Simulation summary

BaMg₂As₂ (0001) [P3̄m1]/As₂Te₃ (201) [C2/m] heterojunction by r2SCAN+rVV10 with HSE06 band edges => band offset VBM(BaMg₂As₂) − VBM(As₂Te₃) 0.357 eV, band offset CBM(BaMg₂As₂) − CBM(As₂Te₃) 1.27 eV
InGaO₃ (0001) [P6₃/mmc]/CuBS₂ (101) [I4̄2d] heterojunction by r2SCAN+rVV10 with HSE06 band edges => band offset VBM(InGaO₃) − VBM(CuBS₂) -2.58 eV, band offset CBM(InGaO₃) − CBM(CuBS₂) -2.02 eV
Fm-3m Xe(111) on R3c BaB2O4(11-20) by r2SCAN+rVV10 with HSE06 band edges => band offset VBM(Xe) − VBM(BaB₂O₄) -1.27 eV, band offset CBM(Xe) − CBM(BaB₂O₄) -1.03 eV
GeO₂ (100) [P4₂/mnm]/SrCuAs (101̄0) [P6₃/mmc] heterojunction by r2SCAN+rVV10 with HSE06 band edges => band offset VBM(GeO₂) − VBM(SrCuAs) -4.54 eV, band offset CBM(GeO₂) − CBM(SrCuAs) -1.31 eV
HgCdTe₂ (001) [P4̄m2] [zincblende (100)]/Al₂O₃ (100) [C2/m] heterojunction by r2SCAN+rVV10 with HSE06 band edges => band offset VBM(HgCdTe₂) − VBM(Al₂O₃) 3.22 eV, band offset CBM(HgCdTe₂) − CBM(Al₂O₃) -2.98 eV
YTaO₄ (010) [P2/c]/Sb₂Te₃ (0001) [R3̄m] heterojunction by r2SCAN+rVV10 with HSE06 band edges => band offset VBM(YTaO₄) − VBM(Sb₂Te₃) -3.36 eV, band offset CBM(YTaO₄) − CBM(Sb₂Te₃) 2.06 eV
C2/m Ga2O3(100) on I-42d AgAlTe2(103) by r2SCAN+rVV10 with HSE06 band edges => band offset VBM(Ga₂O₃) − VBM(AgAlTe₂) -2.92 eV, band offset CBM(Ga₂O₃) − CBM(AgAlTe₂) -0.715 eV
P63mc ZnO(10-10) on Pbca HfO2(001) by r2SCAN+rVV10 with HSE06 band edges => band offset VBM(ZnO) − VBM(HfO₂) 1.71 eV, band offset CBM(ZnO) − CBM(HfO₂) -1.78 eV; vs observed: the interface of HfO2 with ZnO: conduction band offset 2.29 eV (HfO2's edge is the higher)
SrO (100) [Fm3̄m]/Te (101̄0) [P3₁21] heterojunction by r2SCAN+rVV10 with HSE06 band edges => band offset VBM(SrO) − VBM(Te) -1.69 eV, band offset CBM(SrO) − CBM(Te) 2.67 eV
NaBr (110) [Fm3̄m]/Ba₂ZrS₄ (001) [I4/mmm] heterojunction by r2SCAN+rVV10 with HSE06 band edges => band offset VBM(NaBr) − VBM(Ba₂ZrS₄) -1.91 eV, band offset CBM(NaBr) − CBM(Ba₂ZrS₄) 2.07 eV
R-3 CaSnO3(10-14) on F-43m GaAs(110) by r2SCAN+rVV10 with HSE06 band edges => band offset VBM(CaSnO₃) − VBM(GaAs) -3.29 eV, band offset CBM(CaSnO₃) − CBM(GaAs) 0.210 eV
ScAuSn (100) [F4̄3m]/Ca₂GeO₄ (101) [Pnma] heterojunction by r2SCAN+rVV10 with HSE06 band edges => band offset VBM(ScAuSn) − VBM(Ca₂GeO₄) 4.45 eV, band offset CBM(ScAuSn) − CBM(Ca₂GeO₄) -0.845 eV